Computed values

With HSE06, we obtain for PtNiGe₂ (Pmc2₁) a density of states within about 0.2 eV of the Fermi level of 0.195 states/eV per atom. Calculations on PtPd₃ (Pmm2) with LDA yield a density of states within about 0.2 eV of the Fermi level of 2.124 states/eV per atom and a mean Fermi velocity of 2.289 10⁵ m/s. Calculations on MgNb2Si2 (P4/mbm) with PBEsol yield a density of states within about 0.2 eV of the Fermi level of 0.688 states/eV per atom, a shear modulus (Hill average) of 92.25 GPa, a Young's modulus (Hill average) of 230.8 GPa, an elastic constant C11 of 232.1 GPa, an elastic constant C12 of 117.2 GPa and an elastic constant C13 of 104.1 GPa. With PBEsol, we obtain for NbHfCN (R3m) a density of states within about 0.2 eV of the Fermi level of 0.330 states/eV per atom and a mean Fermi velocity of 6.746 10⁵ m/s. Calculations on Mn₅Rh (P6̄2m) with HSE06 yield a density of states within about 0.2 eV of the Fermi level of 0.880 states/eV per atom. With PBEsol, we obtain for RuO₂ (P4₂/mnm) (shear strain of +5.4% between the [110] and [001] directions) (remark: doubtful: the average over energy may be far from the value at the Fermi level itself, and can even change the other way) a density of states within about 0.2 eV of the Fermi level of 0.587 states/eV per atom. With PBEsol, we obtain for MoW₂ (Cmme) (lattice parameters set to TaW₂ values) a density of states within about 0.2 eV of the Fermi level of 0.542 states/eV per atom, a Drude plasma energy (mean over directions) of 7.304 eV and a resistivity times mean free path, ρλ (mean over directions) of 8.113 10⁻¹⁶ Ω m². Calculations on Li₃Te (Pm3̄m) with r²SCAN yield a density of states within about 0.2 eV of the Fermi level of 0.158 states/eV per atom, a Drude plasma energy (mean over directions) of 3.821 eV and a resistivity times mean free path, ρλ (mean over directions) of 27.34 10⁻¹⁶ Ω m². With r²SCAN, we obtain for TiRu₂AgAl₂ (Cmmm) a density of states within about 0.2 eV of the Fermi level of 0.529 states/eV per atom. With TM, we obtain for CuIn (P6₃/mmc) a density of states within about 0.2 eV of the Fermi level of 0.448 states/eV per atom and a mean Fermi velocity of 10.02 10⁵ m/s. With PBEsol, we obtain for HgSnSbBi (R3m) a density of states within about 0.2 eV of the Fermi level of 0.295 states/eV per atom, a mean Fermi velocity of 5.451 10⁵ m/s, a shear modulus (Hill average) of 8.69 GPa, a Young's modulus (Hill average) of 24.31 GPa, an elastic constant C11 of 53.57 GPa and an elastic constant C12 of 38.54 GPa. Calculations on MoNb₆In (Pm3̄) with SOGGA11 (remark: doubtful) yield a density of states within about 0.2 eV of the Fermi level of 0.772 states/eV per atom.